Computed values

Compound	Symmetry	Case	Method	Remark	Result
HfTa₃V₈	P3m1, no. 156	substitutional Bi impurity at the Ta site (Bi_Ta) (next to 4 Ta and 12 V), 11.1% Bi doping	DFT-LDA	-	average DOS within approximately ±0.4 eV of the Fermi level 1.180 states/eV per atom
TaPt₈	I4/mmm, no. 139	-	WC	-	average DOS within approximately ±0.2 eV of the Fermi level 0.875 states/eV per atom
Ca₃CuN₂O	P4/mmm, no. 123	(110) facet, 7.4 Å thick film	DFT (PBEsol)	-	workfunction 3.36 eV
Sr2In2O5	C2/m	(100) surface, 19.2 Å film	HSE06 hybrid DFT	-	calculated bandgap 2.67 eV
CaMgLaAg	P4mm, no. 99	(110) facet, 5.3 Å thick film	DFT (PBEsol)	-	average DOS within approximately ±0.2 eV of the Fermi level 0.986 states/eV per atom
Ga6NP3As2	Pm	neutral Ga-on-As antisite (site 1 of 2), 24-atom cell, from the pure elements	r2SCAN meta-GGA	doubtful	defect formation enthalpy ΔHf 1.91 eV
Y₂CoZn	P4/mmm, no. 123	-	r2SCAN meta-GGA	doubtful: it includes the strain energy of another functional's geometry	E_f -0.27 eV/atom
U2MoWN8	I4/mmm	-	SevenNet-0 (machine-learned potential)	-	average volume per atom 11.1 A^3/atom
InAlNSb	P3m1	neutral N vacancy, 36-atom cell	MS-PBEl	-	average DOS within approximately ±0.4 eV of the Fermi level 0.221 states/eV per atom
Cs₂TlVSe₄	I4̄2m, no. 121	-	DFT (PBEsol)	-	polycrystalline shear modulus in the Voigt-Reuss-Hill approximation 4.36 GPa; Young's modulus E in the Hill approximation 12.07 GPa; single-crystal elastic constant C11 37.03 GPa; single-crystal elastic constant C12 5.79 GPa; single-crystal elastic constant C13 4.23 GPa
AgAuPdSn	F-43m	(110) surface, 18.4 Å film	HISS	doubtful: it includes the strain energy of another functional's geometry	specific surface energy 0.81 J m⁻²
Zn₂SiGeP₄	I4̄, no. 82	neutral Zn on the Ge site (Zn_Ge), 40-atom cell, chemical potentials of the pure elements	DFT (PBEsol)	-	defect formation enthalpy ΔHf 1.25 eV